Simulation summary

formula; space group; case; experiment; functional; result
triclinic SnAg4Ge3P4H12I12; P1, triclinic; -; -; a search for surface states (r2SCAN); "calculated combined extension of occupied and unoccupied surface states into the gap 0.00 eV; calculated in-gap extent of occupied surface states above the bulk VBM 0.00 eV; calculated extent of unoccupied surface states into the band gap 0.00 eV"
tetragonal InTaF8 (indium tantalum fluoride); P4/m, tetragonal; -; -; r2SCAN+rVV10; "mass per unit volume 3.28 g cm⁻³; E_coh 4.84 eV atom⁻¹"
Rb2NaInF6; Fm-3m; -; -; r²SCAN; enthalpy of formation -3.02 eV atom⁻¹
Sm3NiAlO7; P63; -; -; r²SCAN; enthalpy of formation -3.22 eV atom⁻¹
Mn2As2O7; P21/c; -; -; r²SCAN; "rigidity modulus 40 GPa; E-modulus 105 GPa"
trigonal Mg2Hf2C (magnesium hafnium carbide); P-3m1, trigonal; (0001)-oriented surface, slab: large; -; the study of adsorption in BEEF-vdW (on RPBE's structures); BEEF-vdW ensemble uncertainty in the H adsorption energy 0.16 eV
monoclinic Ca2MoO5 (calcium molybdenum oxide); C2, monoclinic; -; -; r²SCAN; volume 15.0 Å^3/atom
trigonal Mg6Zr2C (magnesium zirconium carbide); P-3m1, trigonal; (0001)-oriented surface; -; the study of adsorption in BEEF-vdW (on RPBE's structures); BEEF-vdW ensemble uncertainty in the N adsorption energy 0.73 eV
cubic intermetallic Pt3Al7(110) surface; Im-3m, cubic; -; -; r²SCAN; γ_surf 1.37 J/m^2
half-Heusler ScNiSb; F-43m; -; -; r²SCAN; "mass per unit volume 6.67 g cm⁻³; energy above the lowest-energy combination of other phases -239 meV/atom; E_coh 4.73 eV atom⁻¹"
LiCu5Pt6O12; P2/m; -; -; r²SCAN; "rigidity modulus 43 GPa; E-modulus 120 GPa"
λ-Ta2O5; -; -; Ta2O5 (phase not stated): formation enthalpy = -2100 kJ/mol (298 K); HSE; enthalpy of formation -2.92 eV atom⁻¹
hexagonal W2AlC (tungsten aluminum carbide); P-6m2, hexagonal; -; -; r²SCAN; volume 13.1 Å^3/atom
Mg7Be16N15; C2/m; start: HSE06; -; G0W0 from HSE06; "lowest direct HSE06+G0W0 bandgap 3.71 eV; minimum direct gap minus fundamental gap (G0W0 on HSE06) 0.23 eV"
cubic MgCuAs (magnesium copper arsenide); F-43m, cubic; -; -; r²SCAN; "rigidity modulus 43 GPa; E-modulus 112 GPa"
rhombohedral Ti36N43H; R3, rhombohedral; NSP calculation; -; r²SCAN; enthalpy of formation -1.76 eV atom⁻¹
TlNdSe2; R-3m; -; -; r²SCAN; "rigidity modulus 23 GPa; E-modulus 58 GPa"
rhombohedral Pb8CdB6O18; R-3, rhombohedral; -; -; r²SCAN; bulk modulus B 41 GPa
trigonal Th2PO2; P-3m1, trigonal; -; -; r²SCAN; enthalpy of formation -3.10 eV atom⁻¹
cubic Sr16Te15 (strontium telluride); Im-3m, cubic; NSP calculation; -; r2SCAN+rVV10; "mass per unit volume 4.68 g cm⁻³; E_coh 4.17 eV atom⁻¹"
hexagonal Mg2SeS; P63/mmc, hexagonal; -; -; evGW0; calculated band gap Eg 4.18 eV
monoclinic W3ZrSr2Ba2O6N6; Cc, monoclinic; -; -; r2SCAN+rVV10; "mass per unit volume 7.59 g cm⁻³; energy above the lowest-energy combination of other phases 77 meV/atom; E_coh 6.36 eV atom⁻¹"
rhombohedral Pb3Ir2S3 (lead iridium sulfide); R-3, rhombohedral; (21-31)-oriented surface; -; r2SCAN+rVV10; γ_surf 0.98 J/m^2
monoclinic Ba2Cu2ThSe5 (barium copper thorium selenide); C2/m, monoclinic; (31-1)-oriented surface; -; r²SCAN; γ_surf 0.42 J/m^2
monoclinic Zn4N2H4ClF5; Pm, monoclinic; -; -; r²SCAN; calculated band gap Eg 3.81 eV
tetragonal Li6GeTe; I41/amd, tetragonal; -; -; HSE; "calculated smallest direct band-gap energy Eg,dir 0.98 eV; bandgap calculated with spin–orbit coupling (SOC) 0.85 eV"
Sc3V11C12; C2/m; -; -; r²SCAN; "mass per unit volume 5.23 g cm⁻³; energy above the lowest-energy combination of other phases 86 meV/atom; E_coh 6.53 eV atom⁻¹; N(EF) 0.44 per eV per atom"
tetragonal Zr4SrC4O; P4/nmm, tetragonal; -; -; r²SCAN; bulk modulus B 157 GPa
Sc3Hf2TiC4; P-3m1; -; -; r²SCAN; volume 14.9 Å^3/atom
monoclinic Cd3Bi2OF10; C2, monoclinic; -; -; r2SCAN+rVV10; "rigidity modulus 33 GPa; E-modulus 89 GPa"
tetragonal La2Mo3S12 (lanthanum molybdenum sulfide); P-421m, tetragonal; -; -; PBE0; PBE0 band gap 2.38 eV
LiBeAl3Si33C36; Cm; -; -; r²SCAN; E-modulus 450 GPa